{"compound": "the reaction NH3* → NH2* + H* on Ru(0001) precovered with 2.9 tmm per nm²", "system": "1.02 nm² cell, tmm: trimethylenemethane", "method": "optB88-vdW//rev-vdW-DF2", "remark": "not checked against measurements", "reaction energy (each species adsorbed separately) [eV]": -0.35}